Calculated properties

Ba2NbO6Tl (P4mm, #99) by hybrid DFT (HSE06) → calculated E_g (direct) 3.80 eV, theoretical density 7.35 g/cm³, E_compound − E_competing phases 13 meV/atom
F6MgPt (R-3, #148) by DFT (r2SCAN) → theoretical density 5.65 g/cm³, E_compound − E_competing phases -85 meV/atom, E_coh per atom 4.01 eV per atom
CuScSi (P-62m, #189) by DFT (r2SCAN) → B_0 120 GPa
HKS (P2_1/m, #11) by DD-RSH-CAM → calculated minimum direct energy gap less the fundamental gap with the dielectric-dependent range-separated hybrid DD-RSH-CAM 0.00 eV
BrIrTe (P6_3mc, #186) by r2SCAN+D4 → calculated band gap 1.51 eV
DyCoO3 (Pnma) by DFT (r2SCAN) (remark: 4f levels left out) → calculated band gap 1.02 eV
Ba2O9Si3Sr (Cmc2_1, #36) by DFT (r2SCAN) → theoretical density 4.20 g/cm³, E_compound − E_competing phases 42 meV/atom, E_coh per atom 6.24 eV per atom
cotunnite-type SrH2 (Pnma) by DFT (r2SCAN) → calculated E_g (direct) 4.36 eV
LaIBr2 (Cmcm) by r2SCAN+rVV10 → net spin moment 0.00 μ_B/atom
KMgNiF7 (C2/m) by DFT (r2SCAN) → volume per atom 12.3 Å^3/atom
AcO4Pa (C2/c, #15) by DFT (r2SCAN) → theoretical density 9.43 g/cm³, E_coh per atom 7.41 eV per atom
MnMoO4 (I4_1/a, #88) by hybrid DFT (HSE06) → calculated E_g (direct) 3.65 eV, theoretical density 5.15 g/cm³ [observed: MnMoO4 (monoclinic, C2/m): density = 4.05 g/cm³ (298 K)]
NaO2S (P2/c, #13) by r2SCAN+rVV10 → theoretical density 2.53 g/cm³, E_compound − E_competing phases 186 meV/atom, E_coh per atom 4.05 eV per atom [observed: density = 2.37 g/cm³]
BrRhTe (P3m1, #156) by DFT (PBE) → volume per atom 29.5 Å^3/atom
HLi3S (P6_3/mmc, #194) by DFT (PBE) → net spin moment 0.00 μ_B/atom
CMo3 (R-3c, #167) by DFT (r2SCAN) → B_0 285 GPa